Calculated properties

Crystal  Space group  System  Method  Remark  Result
Mg3CdZn2Te6  P3m1  -  DFT (PBEsol)  -  calculated minimum vertical band gap 1.096 eV
Ta2Nb4C3  C2/m  C2/m order with 50% unlike pairs  DFT (r2SCAN)  -  density of states within about 0.2 eV of the Fermi energy 0.270 states/eV per atom
Ag3Zn3Sn2  Pmm2  -  PET-OMat-S (machine-learned potential)  -  minimum optical phonon frequency ω_min at the Γ point (imaginary modes negative) 25.20 cm⁻¹
TiIrNi2Si4  Pm  -  DFT (LDA)  doubtful: it includes the strain energy of another functional's geometry  formation energy per atom -0.52 eV per atom
ordered AuBr0.5Cl0.5  I4_1md  -  PBE+D3(BJ)  -  lattice parameter a 6.925 Å; c-axis lattice parameter 8.784 Å; crystallographic density Dx 8.031 g/cm³; mean nearest-neighbour distance 2.349 Å
BaTiTe3  P6_3/mmc  -  DFT (r2SCAN)  -  crystallographic density Dx 5.786 g/cm³; mean nearest-neighbour distance 2.990 Å; lattice parameter a 7.687 Å; c-axis lattice parameter 6.370 Å; ⟨dNN⟩ (Te site, 2-fold coordination) 2.777 Å
ordered Na0.5Li0.5YSe2  Cm  -  HSE06@PBE  -  calculated band gap Eg 2.33 eV
monocalcium ferrite (CaFe2O4)  Cmcm  +2% uniaxial strain along [001], other dimensions held  SevenNet-0 (machine-learned potential)  -  strain energy 3.311 meV atom⁻¹; uniaxial stress (tension positive) 4.716 GPa